Calculated properties

* NaSbZn, (100) thin film, ≈9 Å thick, Zn → Sn substitution at the outermost Zn sites: GGA-PBEsol conduction band minimum below the vacuum level 3.51 eV
* SiGe5N8 in Pm, C substituting for N (site 1 of 8), 1 in 16: DFT-LDA (remark: doubtful: it includes the strain energy of another functional's geometry) substitutional energy 3.86 eV
* AsIn<sub>3</sub>Sb<sub>2</sub>(010) in Imm2, film thickness 13.5 Å: GGA-PBEsol ionisation energy 4.60 eV
* MgTiB4 in Immm: DFT-LDA (remark: doubtful: it includes the strain energy of another functional's geometry) E<sub>f</sub> -0.56 eV atom⁻¹